Simulation summary

- Co-Ni-Sn compound Co5NiSn6 (space group Cmmm, No. 65): PET-OMat-S (machine-learned potential) lowest optical phonon at the zone centre (negative if imaginary) -26.28 cm⁻¹
- MgCl2, sheet, +0.5% biaxial strain in its plane: HSE12s lowest optical phonon at the zone centre (negative if imaginary) 156.5 cm⁻¹
- ordered GaTe0.5Se0.5 (space group P-3m1, No. 164): BEEF-vdW lowest optical phonon at the zone centre (negative if imaginary) 26.24 cm⁻¹
- CdCrSi4O10 (space group P4/ncc, No. 130): r2SCAN lowest optical phonon at the zone centre (negative if imaginary) 21.63 cm⁻¹
- Sc-Nb-Zr compound ScNbZr6 (space group P-6m2, No. 187): PET-OMat-S (machine-learned potential) lowest optical phonon at the zone centre (negative if imaginary) 62.89 cm⁻¹
- scandium tin tantalum oxide (ScSn2TaO6) (space group P4/mmm, No. 123): MACE-MPA-0 (machine-learned potential) lowest optical phonon at the zone centre (negative if imaginary) -194.9 cm⁻¹
- TiSn3S6Se2 (space group C2, No. 5): PET-OMat-S (machine-learned potential) lowest optical phonon at the zone centre (negative if imaginary) 48.73 cm⁻¹
- B2 RuGa, (001) biaxial strain, ε = -0.75%: optB88-vdW lowest optical phonon at the zone centre (negative if imaginary) 212.3 cm⁻¹
- ruthenium palladium arsenide (RuPdAs) (space group F-43m, No. 216): HSE06 lowest optical phonon at the zone centre (negative if imaginary) 221.2 cm⁻¹
- Cs2MgGeS4 (space group I-42m, No. 121): PBEsol lowest optical phonon at the zone centre (negative if imaginary) 39.32 cm⁻¹, mean electronic relative permittivity 4.403, long-wavelength refractive index (mean over directions) 2.098, birefringence (extraordinary less ordinary index) 0.118
- barium mercury germanide (Ba3Hg4Ge2) (space group C2/m, No. 12): PET-MAD-S 1.6 (machine-learned potential) lowest optical phonon at the zone centre (negative if imaginary) 27.22 cm⁻¹
- ZnSe (space group P63mc): PBEsol lowest optical phonon at the zone centre (negative if imaginary) 20.90 cm⁻¹
- Pt-Au-Ni compound PtAu2Ni4 (space group Cmmm, No. 65): MACE-MPA-0 (machine-learned potential) lowest optical phonon at the zone centre (negative if imaginary) 25.41 cm⁻¹
- Zr3CN2 (space group P-3m1, No. 164): PET-OMat-S (machine-learned potential) lowest optical phonon at the zone centre (negative if imaginary) 76.71 cm⁻¹
- Na2ZnSiSe4 (space group I-4, No. 82): PET-OMAD-S+D3(BJ) (machine-learned potential) (remark: doubtful: it relaxed to a cell whose proportions differ from the given one's by over 8%) lowest optical phonon at the zone centre (negative if imaginary) 40.29 cm⁻¹
- SrCu2S2 (space group I4/mmm): optB88-vdW lowest optical phonon at the zone centre (negative if imaginary) 86.13 cm⁻¹
- Mn-Fe-Co compound Mn3FeCo4 (space group P4/mmm, No. 123): rVV10 lowest optical phonon at the zone centre (negative if imaginary) 110.0 cm⁻¹
- barium tantalum lead oxide (Ba2TaPbO6) (space group P4/mmm, No. 123): MACE-MPA-0 (machine-learned potential) lowest optical phonon at the zone centre (negative if imaginary) -211.3 cm⁻¹
- lanthanum silver oxide (La3AgO6) (space group P2/m, No. 10): PBEsol lowest optical phonon at the zone centre (negative if imaginary) 57.83 cm⁻¹
- scandium rhodium copper boride (Sc2Rh4Cu2B) (space group I4/mmm, No. 139): PBEsol lowest optical phonon at the zone centre (negative if imaginary) 111.2 cm⁻¹
- titanium iridium germanide (TiIrGe) (space group P-6m2, No. 187): LDA lowest optical phonon at the zone centre (negative if imaginary) 103.2 cm⁻¹
- Yb4P2O (space group I4/mmm, No. 139): MACE-MPA-0 (machine-learned potential) lowest optical phonon at the zone centre (negative if imaginary) 53.86 cm⁻¹
- TaAsTe (space group P4/nmm, No. 129): MACE-MPA-0 (machine-learned potential) lowest optical phonon at the zone centre (negative if imaginary) 51.16 cm⁻¹
- lithium hafnium sulfide (Li4HfS4) (space group I-42m, No. 121): PBEsol lowest optical phonon at the zone centre (negative if imaginary) 112.6 cm⁻¹, mean electronic relative permittivity 3.980, long-wavelength refractive index (mean over directions) 1.995, birefringence (extraordinary less ordinary index) -0.005
- bismuth lead niobium oxide (BiPb2NbO6) (space group Amm2, No. 38): MACE-MPA-0 (machine-learned potential) lowest optical phonon at the zone centre (negative if imaginary) 46.75 cm⁻¹
- Sc-Pt-Au-Al compound ScPtAuAl (space group F-43m, No. 216): PBEsol lowest optical phonon at the zone centre (negative if imaginary) 55.74 cm⁻¹
- LaZrSbO6 (space group P312, No. 149): r2SCAN lowest optical phonon at the zone centre (negative if imaginary) 97.28 cm⁻¹
- Ga4PBi3 (space group R3m, No. 160): PET-MAD-S 1.6 (machine-learned potential) lowest optical phonon at the zone centre (negative if imaginary) 32.39 cm⁻¹
- magnesium lead tin sulfide (MgPbSnS3) (space group P3m1, No. 156): PBEsol lowest optical phonon at the zone centre (negative if imaginary) 56.38 cm⁻¹
- CoRu2Al2 (space group Imm2): PET-OMat-S (machine-learned potential) lowest optical phonon at the zone centre (negative if imaginary) 132.4 cm⁻¹
- titanium niobium gallium carbide (TiNb5Ga2C2) (space group Amm2, No. 38): PBEsol lowest optical phonon at the zone centre (negative if imaginary) 123.2 cm⁻¹
- RbAsH4 (space group C2): PBEsol lowest optical phonon at the zone centre (negative if imaginary) 52.11 cm⁻¹